Relaxed structures from a DFT study of Ni on Ga's site at the Ga core of the perfect 60° dislocation in GaAs (F-43m)

They can include metastable forms and reference structures, such as a clean host or a free molecule. Learned potentials proposed many of the starting structures, and made any amorphous part.

The defect in the dipole's cell (As288Ga287Ni, charge -1), relaxed in r2SCAN:
576
Lattice="18.9511 -19.7375 -0.8986 22.6495 19.7375 0.508 0 0 16.0337" pbc="T T T"
As 24.876 -0.426 -0.213
Ga 27.145 0.421 -0.169
As 23.026 -3.707 0.007
Ga 18.347 -2.875 -0.003
Ga 25.333 -2.864 0.018
Ga 23.185 -6.168 0.139
As 16.107 -3.744 0.086
As 20.629 -16.864 0.217
Ga 23.014 -16.028 0.21
As 23.183 -13.562 0.238
As 25.601 -10.283 0.23
Ga 20.929 -9.449 0.223
As 20.878 -6.989 0.162
As 27.947 -6.941 0.201
Ga 16.274 -6.183 0.225
As 30.292 -3.497 0.182
Ga 16.115 -16.022 0.284
As 16.273 -13.568 0.336
Ga 25.549 -12.771 0.252
Ga 18.578 -12.734 0.271
As 18.624 -10.279 0.27
Ga 27.947 -9.451 0.268
Ga 30.283 -6.022 0.265
Ga 14.075 -9.461 0.392
As 14.016 -7.041 0.394
Ga 11.641 -3.011 0.42
As 11.134 -0.636 0.384
As 11.793 -10.264 0.518
Ga 32.764 -2.812 0.478
Ga 9.472 -6.364 0.626
As 7.159 -7.045 0.73
As 9.466 -3.981 0.749
As 40.374 -0.436 0.676
Ga 35.794 0.512 0.74
As 33.27 -0.386 0.806
Ni 30.95 0.696 0.802
Ga 5.157 -2.858 0.881
As 36.441 2.905 0.861
Ga 32.127 4.034 1.006
Ga 34.453 7.07 0.969
As 5.693 -0.441 1.076
Ga 8.124 0.331 1.071
Ga 1.161 0.44 1.055
As 8.818 2.741 1.139
As 30.05 2.89 1.105
As 32.141 6.413 1.065
As 11.317 5.997 1.249
Ga 29.814 10.284 1.17
Ga 11.361 3.448 1.265
As 25.335 6.173 1.348
Ga 13.656 6.916 1.324
Ga 27.587 7.057 1.251
As 13.657 9.435 1.272
As 27.53 9.483 1.266
Ga 16.001 10.268 1.348
Ga 25.328 13.583 1.345
Ga 25.502 3.721 1.391
As 18.416 6.149 1.406
Ga 20.725 6.977 1.401
As 20.673 9.44 1.376
Ga 22.979 10.274 1.353
As 23.023 12.734 1.383
As 16.052 12.757 1.354
Ga 18.411 13.556 1.399
As 25.491 16.037 1.425
As 14.452 -0.539 1.546
As 16.266 2.834 1.461
As 23.252 2.854 1.502
Ga 18.573 3.682 1.49
As 18.59 16.023 1.464
Ga 20.965 16.86 1.472
As 28.799 -0.219 1.667
Ga 16.688 0.385 1.665
Ga 23.667 0.409 1.741
As 21.397 -0.436 1.752
As 19.531 -3.71 2.023
As 26.626 -3.644 2.049
Ga 21.81 -2.877 1.982
Ga 14.935 -2.924 2.073
Ga 28.941 -2.658 2.085
Ga 19.524 -16.023 2.229
Ga 22.035 -12.733 2.244
As 22.093 -10.268 2.23
Ga 24.423 -9.45 2.224
As 17.426 -7.004 2.229
As 24.395 -6.975 2.157
Ga 19.706 -6.164 2.158
Ga 26.722 -6.121 2.178
As 17.183 -16.883 2.271
As 19.704 -13.563 2.268
As 29.116 -10.327 2.291
Ga 17.488 -9.449 2.28
As 31.467 -6.905 2.303
Ga 15.181 -12.712 2.355
As 15.203 -10.279 2.381
Ga 12.869 -6.255 2.417
As 12.749 -3.842 2.404
Ga 10.637 -9.513 2.546
Ga 33.838 -6.124 2.455
As 33.962 -3.637 2.501
As 10.612 -7.115 2.604
Ga 36.392 -2.864 2.565
As 36.874 -0.423 2.699
Ga 39.287 0.426 2.684
Ga 32.32 0.891 2.741
Ga 6.069 -6.206 2.759
Ga 8.453 -3.093 2.796
As 6.149 -3.774 2.86
Ga 35.452 3.823 2.891
As 33.148 3.171 3.004
As 35.539 6.241 2.957
As 9.04 -0.726 3.098
As 2.243 -0.418 3.05
Ga 4.628 0.435 3.078
As 5.194 2.86 3.11
Ga 7.648 3.617 3.139
Ga 28.869 3.772 3.074
Ga 30.99 7.122 3.096
As 7.757 6.108 3.162
As 28.754 6.217 3.201
Ga 10.139 6.885 3.232
As 30.963 9.524 3.154
As 12.674 2.705 3.308
As 24.12 9.446 3.348
Ga 12.487 10.31 3.256
Ga 26.401 10.299 3.281
As 26.423 12.737 3.333
Ga 13.149 0.235 3.429
As 26.663 2.882 3.385
Ga 14.999 3.633 3.422
As 14.885 6.118 3.353
As 21.898 6.154 3.409
Ga 17.215 6.963 3.396
Ga 24.182 6.992 3.353
As 17.181 9.441 3.361
Ga 19.511 10.261 3.38
As 19.564 12.729 3.399
Ga 21.894 13.56 3.397
Ga 24.414 16.883 3.445
Ga 27.291 0.469 3.53
As 19.789 2.856 3.517
Ga 22.071 3.696 3.482
As 22.077 16.021 3.463
As 17.915 -0.443 3.717
As 24.986 -0.409 3.728
Ga 20.182 0.408 3.708
As 23.037 -3.697 4.014
Ga 18.345 -2.876 4.004
Ga 25.346 -2.855 4
Ga 23.192 -6.161 4.143
As 16.106 -3.747 4.095
As 20.632 -16.863 4.223
Ga 23.015 -16.027 4.217
As 23.185 -13.56 4.246
As 25.606 -10.277 4.237
Ga 20.93 -9.446 4.231
As 20.883 -6.985 4.17
As 27.957 -6.924 4.206
Ga 16.271 -6.186 4.233
As 30.317 -3.452 4.165
Ga 16.108 -16.031 4.287
As 16.271 -13.575 4.343
Ga 25.551 -12.767 4.26
Ga 18.576 -12.736 4.28
As 18.625 -10.28 4.278
Ga 27.953 -9.439 4.274
Ga 30.296 -5.99 4.271
Ga 14.07 -9.467 4.401
As 14.013 -7.046 4.403
Ga 11.64 -3.011 4.43
As 11.133 -0.636 4.394
As 11.786 -10.272 4.53
Ga 32.8 -2.712 4.485
Ga 9.47 -6.365 4.635
As 7.157 -7.046 4.74
As 40.38 -0.435 4.672
As 33.31 -0.246 4.695
Ga 35.784 0.471 4.696
As 9.466 -3.982 4.758
Ga 5.156 -2.858 4.889
As 36.442 2.874 4.861
Ga 34.44 7.061 4.985
As 5.69 -0.44 5.085
Ga 8.122 0.331 5.08
Ga 1.163 0.44 5.058
As 8.818 2.741 5.148
Ga 32.129 4.002 5.057
As 32.128 6.388 5.088
As 29.914 3.102 5.166
Ga 27.595 7.034 5.213
Ga 29.813 10.283 5.179
Ga 11.362 3.449 5.274
As 11.317 5.998 5.258
As 25.339 6.165 5.347
Ga 13.657 6.918 5.334
As 13.658 9.438 5.282
As 27.533 9.466 5.257
Ga 25.499 3.712 5.382
As 18.417 6.15 5.414
Ga 20.726 6.976 5.408
As 20.673 9.44 5.385
Ga 16.002 10.269 5.356
Ga 22.98 10.273 5.358
As 23.023 12.733 5.392
As 16.055 12.759 5.361
Ga 18.413 13.56 5.404
Ga 25.327 13.581 5.354
As 25.489 16.036 5.434
As 16.268 2.834 5.468
As 23.25 2.852 5.495
Ga 18.575 3.683 5.495
As 18.589 16.029 5.461
Ga 20.966 16.861 5.475
As 14.452 -0.539 5.555
As 21.424 -0.434 5.734
As 28.308 -0.373 5.744
Ga 16.687 0.385 5.673
Ga 23.706 0.413 5.682
As 19.532 -3.71 6.029
Ga 21.812 -2.878 5.985
As 26.619 -3.657 6.057
Ga 14.935 -2.925 6.081
Ga 28.969 -2.769 6.115
Ga 30.26 0.917 6.143
Ga 19.524 -16.023 6.235
As 22.094 -10.267 6.237
Ga 24.425 -9.451 6.23
As 17.426 -7.006 6.237
As 24.394 -6.976 6.165
Ga 19.706 -6.164 6.165
Ga 26.722 -6.133 6.187
As 17.186 -16.883 6.274
As 19.706 -13.564 6.275
Ga 22.036 -12.733 6.251
As 29.119 -10.321 6.298
Ga 17.485 -9.452 6.288
As 31.473 -6.891 6.308
Ga 15.179 -12.72 6.363
As 15.201 -10.286 6.389
Ga 12.869 -6.255 6.425
As 12.749 -3.842 6.412
Ga 33.842 -6.105 6.453
As 33.985 -3.612 6.49
Ga 10.637 -9.511 6.557
As 10.612 -7.113 6.613
Ga 36.415 -2.855 6.573
As 36.897 -0.416 6.676
Ga 39.295 0.425 6.679
Ga 6.068 -6.208 6.768
Ga 8.451 -3.093 6.804
As 6.148 -3.775 6.868
Ga 32.546 0.745 6.859
Ga 35.457 3.8 6.889
As 33.172 3.098 7.015
As 35.539 6.223 6.964
As 9.038 -0.726 7.107
As 2.237 -0.416 7.059
Ga 4.624 0.436 7.087
As 5.194 2.861 7.117
Ga 7.648 3.618 7.146
Ga 30.994 7.129 7.115
Ga 28.77 3.909 7.175
As 7.758 6.11 7.17
As 28.721 6.314 7.235
Ga 10.14 6.888 7.24
As 30.963 9.53 7.166
As 12.675 2.705 7.316
Ga 12.489 10.318 7.264
Ga 26.406 10.282 7.282
As 26.425 12.725 7.337
Ga 13.149 0.235 7.438
As 26.614 2.9 7.421
Ga 15.002 3.633 7.43
As 14.887 6.118 7.361
As 21.903 6.15 7.415
Ga 17.217 6.963 7.405
Ga 24.187 6.989 7.358
As 17.182 9.443 7.37
As 24.121 9.443 7.353
Ga 19.511 10.264 7.388
As 19.563 12.733 7.407
Ga 21.893 13.563 7.405
As 19.793 2.855 7.522
Ga 22.075 3.691 7.489
As 22.073 16.024 7.471
Ga 24.411 16.885 7.452
As 17.927 -0.442 7.718
Ga 20.199 0.407 7.701
Ga 27.066 0.478 7.693
As 24.842 -0.44 7.77
As 23.026 -3.709 8.022
Ga 18.346 -2.877 8.011
Ga 25.337 -2.875 8.016
As 16.107 -3.747 8.102
As 20.632 -16.864 8.231
Ga 23.015 -16.027 8.225
As 25.607 -10.277 8.245
Ga 20.929 -9.45 8.239
As 20.878 -6.99 8.178
As 27.96 -6.925 8.217
Ga 16.271 -6.188 8.241
Ga 23.186 -6.171 8.153
As 30.339 -3.445 8.2
Ga 16.115 -16.033 8.294
As 23.186 -13.56 8.254
Ga 25.552 -12.767 8.268
Ga 18.577 -12.738 8.287
As 18.624 -10.282 8.286
Ga 27.955 -9.442 8.284
Ga 30.302 -5.996 8.284
As 16.274 -13.577 8.351
Ga 14.068 -9.471 8.408
As 14.013 -7.049 8.411
Ga 11.64 -3.011 8.438
As 11.133 -0.636 8.402
As 11.785 -10.279 8.536
Ga 32.866 -2.744 8.51
Ga 9.469 -6.364 8.644
As 7.157 -7.045 8.75
As 40.369 -0.43 8.685
Ga 35.892 0.445 8.726
As 9.466 -3.981 8.766
As 33.504 -0.327 8.787
Ga 5.153 -2.856 8.896
As 36.457 2.87 8.868
Ga 32.134 3.977 9.048
Ga 34.441 7.052 8.989
As 5.686 -0.439 9.093
Ga 8.12 0.332 9.088
Ga 1.155 0.441 9.069
As 32.131 6.368 9.092
As 8.818 2.742 9.156
As 29.893 3.137 9.182
Ga 29.812 10.285 9.192
Ga 11.362 3.449 9.281
As 11.318 5.999 9.265
Ga 13.658 6.919 9.341
Ga 27.576 7.058 9.27
As 13.659 9.44 9.288
As 27.527 9.483 9.283
Ga 25.474 3.728 9.429
As 18.421 6.147 9.42
As 25.326 6.175 9.369
Ga 20.73 6.975 9.416
As 20.675 9.44 9.391
Ga 16.001 10.278 9.362
Ga 22.981 10.272 9.367
As 23.022 12.733 9.398
As 16.052 12.772 9.366
Ga 18.412 13.565 9.414
Ga 25.327 13.58 9.357
As 25.487 16.036 9.44
As 16.272 2.833 9.476
As 23.234 2.853 9.52
Ga 18.581 3.68 9.505
As 18.592 16.034 9.476
Ga 20.966 16.866 9.487
As 14.458 -0.539 9.56
Ga 16.696 0.385 9.677
Ga 23.644 0.413 9.74
As 21.383 -0.442 9.76
As 28.276 -0.364 9.773
As 19.528 -3.714 10.038
Ga 21.807 -2.883 9.997
Ga 30.256 0.915 10.047
As 26.608 -3.661 10.072
Ga 14.936 -2.925 10.088
Ga 28.951 -2.77 10.126
Ga 19.529 -16.023 10.244
As 22.093 -10.269 10.246
Ga 24.424 -9.454 10.239
As 17.423 -7.009 10.245
As 24.391 -6.979 10.174
Ga 19.702 -6.168 10.174
Ga 26.719 -6.139 10.197
As 17.194 -16.884 10.283
As 19.707 -13.564 10.283
Ga 22.037 -12.734 10.259
As 29.118 -10.325 10.308
Ga 17.484 -9.455 10.295
As 31.473 -6.897 10.321
Ga 15.178 -12.723 10.369
As 15.199 -10.288 10.397
Ga 12.869 -6.256 10.432
As 12.75 -3.842 10.419
Ga 33.845 -6.119 10.475
As 33.99 -3.629 10.536
Ga 10.637 -9.513 10.563
As 10.612 -7.115 10.62
Ga 36.421 -2.86 10.596
As 36.916 -0.424 10.741
Ga 39.307 0.424 10.716
Ga 6.067 -6.202 10.775
Ga 8.452 -3.091 10.812
Ga 32.529 0.74 10.807
As 6.147 -3.77 10.876
Ga 35.457 3.795 10.89
As 33.171 3.086 11.015
As 35.538 6.218 10.97
As 9.04 -0.724 11.114
As 2.232 -0.416 11.07
Ga 4.621 0.436 11.096
As 5.192 2.861 11.127
Ga 30.997 7.117 11.122
Ga 7.647 3.617 11.155
As 7.757 6.109 11.178
Ga 10.14 6.885 11.249
As 30.964 9.52 11.172
As 12.677 2.705 11.323
Ga 28.79 3.872 11.252
As 28.729 6.29 11.263
Ga 12.489 10.312 11.272
Ga 26.397 10.3 11.301
As 26.421 12.739 11.349
Ga 13.153 0.235 11.444
Ga 15.003 3.632 11.437
As 14.888 6.117 11.367
As 21.897 6.153 11.429
Ga 17.218 6.963 11.41
Ga 24.179 6.993 11.383
As 17.183 9.442 11.373
As 24.118 9.447 11.366
Ga 19.512 10.264 11.396
As 19.563 12.734 11.416
Ga 21.893 13.564 11.413
As 19.791 2.855 11.538
As 26.613 2.907 11.451
Ga 22.072 3.694 11.517
As 22.073 16.026 11.482
Ga 24.411 16.885 11.461
As 17.917 -0.444 11.734
Ga 20.184 0.407 11.73
Ga 27.071 0.493 11.748
As 24.846 -0.436 11.791
As 23.023 -3.709 12.033
Ga 18.345 -2.878 12.021
Ga 25.331 -2.872 12.036
As 16.105 -3.748 12.11
As 20.63 -16.863 12.243
Ga 23.014 -16.028 12.236
Ga 20.928 -9.451 12.248
As 20.876 -6.99 12.186
As 27.953 -6.932 12.228
Ga 16.27 -6.189 12.249
Ga 23.184 -6.171 12.163
As 30.316 -3.456 12.208
Ga 16.12 -16.032 12.298
As 23.184 -13.561 12.263
Ga 25.551 -12.77 12.277
Ga 18.578 -12.738 12.294
As 18.624 -10.282 12.294
As 25.605 -10.28 12.254
Ga 27.952 -9.447 12.293
Ga 30.293 -6.007 12.294
As 16.275 -13.576 12.358
Ga 14.067 -9.473 12.416
As 14.012 -7.05 12.418
Ga 11.641 -3.01 12.445
As 11.136 -0.634 12.407
As 11.783 -10.282 12.542
Ga 32.82 -2.744 12.534
Ga 9.471 -6.363 12.651
As 40.375 -0.433 12.714
As 7.157 -7.04 12.754
As 9.467 -3.98 12.773
As 33.377 -0.297 12.814
Ga 35.823 0.456 12.753
Ga 5.155 -2.856 12.906
As 36.46 2.87 12.87
Ga 34.435 7.048 12.992
As 5.688 -0.439 13.101
Ga 8.121 0.331 13.095
Ga 1.16 0.44 13.087
Ga 32.127 3.951 13.053
As 32.128 6.348 13.099
As 8.818 2.741 13.164
As 29.929 3.026 13.228
Ga 29.812 10.29 13.194
Ga 11.362 3.447 13.289
As 11.317 5.996 13.273
Ga 13.658 6.914 13.348
Ga 27.575 7.065 13.278
As 13.66 9.433 13.296
As 27.527 9.489 13.289
As 18.416 6.15 13.431
As 25.33 6.171 13.383
Ga 20.726 6.976 13.429
As 20.673 9.441 13.401
Ga 16.004 10.264 13.37
Ga 22.978 10.276 13.378
As 23.022 12.736 13.408
As 16.059 12.752 13.377
Ga 18.414 13.559 13.427
Ga 25.326 13.584 13.371
As 25.488 16.039 13.45
As 16.268 2.834 13.486
As 23.248 2.857 13.539
Ga 18.575 3.682 13.516
Ga 25.499 3.719 13.48
As 18.592 16.028 13.497
Ga 20.967 16.862 13.501
As 14.454 -0.539 13.571
Ga 16.689 0.385 13.691
As 21.398 -0.436 13.777
As 28.259 -0.372 13.805
Ga 23.667 0.417 13.77
As 19.529 -3.711 14.047
Ga 21.808 -2.879 14.01
As 26.604 -3.665 14.085
Ga 14.937 -2.924 14.097
Ga 28.945 -2.77 14.142
Ga 24.421 -9.456 14.248
As 24.386 -6.983 14.183
Ga 19.705 -6.164 14.183
Ga 26.713 -6.141 14.207
As 17.179 -16.882 14.298
Ga 19.521 -16.024 14.256
As 19.703 -13.565 14.293
Ga 22.034 -12.736 14.268
As 22.09 -10.271 14.255
As 29.116 -10.329 14.316
Ga 17.489 -9.448 14.303
As 17.426 -7.004 14.254
As 31.468 -6.91 14.327
Ga 15.19 -12.708 14.376
As 15.205 -10.276 14.405
Ga 12.871 -6.254 14.44
As 12.75 -3.841 14.428
Ga 33.84 -6.135 14.473
As 33.978 -3.651 14.53
Ga 30.13 0.922 14.517
Ga 10.64 -9.509 14.569
As 10.614 -7.111 14.627
Ga 36.401 -2.862 14.608
Ga 39.279 0.427 14.728
Ga 6.069 -6.205 14.785
Ga 8.453 -3.093 14.82
As 36.861 -0.417 14.76
As 6.149 -3.773 14.884
Ga 32.591 0.814 14.892
Ga 35.495 3.83 14.884
As 33.218 3.146 15.028
As 35.551 6.245 14.975
As 9.04 -0.725 15.122
As 2.242 -0.417 15.081
Ga 4.628 0.435 15.106
As 5.194 2.861 15.136
Ga 30.992 7.135 15.117
Ga 7.647 3.616 15.164
As 7.756 6.107 15.187
As 30.966 9.535 15.173
As 12.674 2.705 15.333
Ga 28.86 3.892 15.276
As 28.731 6.302 15.262
Ga 10.139 6.883 15.257
Ga 12.487 10.305 15.278
Ga 26.4 10.296 15.311
Ga 15 3.632 15.446
As 14.886 6.117 15.377
As 21.898 6.154 15.437
Ga 17.215 6.961 15.422
Ga 24.181 6.999 15.388
As 17.181 9.44 15.386
As 24.118 9.451 15.374
Ga 19.511 10.261 15.406
As 19.564 12.729 15.426
As 26.423 12.736 15.358
Ga 21.894 13.561 15.424
Ga 13.15 0.235 15.454
As 19.787 2.857 15.546
As 26.679 2.872 15.461
Ga 22.069 3.693 15.525
As 22.077 16.022 15.492
Ga 24.414 16.885 15.471
As 17.919 -0.441 15.743
Ga 20.187 0.41 15.739
